Calculated properties

At the r2SCAN meta-GGA level, near-interfacial V_O defect with one S atom added, a-SiO₂ on a-InGaZnO₄ (depth in a-SiO₂ = 0.3 Å, relative to interface 1) (remark: one site in one model; a metastable level in HSE06; includes a wider rearrangement of the stack; its depth differs with its charge; the same calculation in HSE06 missed its lab check) shows a defect level (+2/+1) above E_V of a-InGaZnO₄ of 1.04 eV.